Computed values

Compound & Space group & Case & Functional & Magnetic moment per atom [μ_B/atom] \\
\hline
tetragonal FeAg & P4/mmm & - & rSCAN & 1.54 \\
cubic HfNi$_{2}$Sn & Fm$\bar{3}$m & cell parameters taken from TiNi$_{2}$Sn & DFT-PBEsol & 0.00 \\